Calculated properties

Q: What does ωB97X-D3(BJ) give for gaseous GaH3(SMe2) (name: (dimethyl sulfide)trihydridogallium)?
A: The ZPVE is 2.685 eV.

Task: estimate the ωB97X-D3(BJ) result for gaseous MnBr(CO)2⁺ (sextet, cation of: bromodicarbonylmanganese).
Answer: ZPVE 0.408 eV, lowest harmonic vibrational frequency 29 cm-1 and highest harmonic frequency 2354 cm-1